Task: estimate the DFT-r2SCAN result for MnFeGe₂ (Imm2).
Answer: ΔEf -0.06 eV per atom

Q: What does r2SCAN+rVV10 give for SnGe₂O₅ (P1̄)?
A: The ΔEf is -1.75 eV per atom.

Task: estimate the r2SCAN+rVV10 result for V₃Te₂Se (Pbcm).
Answer: ΔEf -0.76 eV per atom

Task: estimate the DFT-r2SCAN result for Cu₂O (copper(I) oxide) (Fd3̄m).
Answer: ΔEf -0.27 eV per atom
Experimentally, Cu2O (Pn-3m) has a formation enthalpy of -41 kcal/mol.

Q: What does r2SCAN+rVV10 give for ScAlP (P2₁/c)?
A: The ΔEf is -1.07 eV per atom.

Q: What does DFT-r2SCAN give for KTc₄O₈ (C2/m) (nonmagnetic calculation)?
A: The ΔEf is -1.58 eV per atom.

Q: What does r2SCAN+U give for Ni₂MoO₆ (P6₃22)?
A: The ΔEf is -1.13 eV per atom.

Q: What does r2SCAN+rVV10 give for Ru₃S₅F₂ (P2₁)?
A: The ΔEf is -1.01 eV per atom.